First-principles data

crystal, symmetry, method, calculated energy band gap [eV]
monoclinic PaSr2Rb3O6, C2/m, r²SCAN, 3.84
rhombohedral Zr3FeCu2S8, R-3m, HSE, 0.82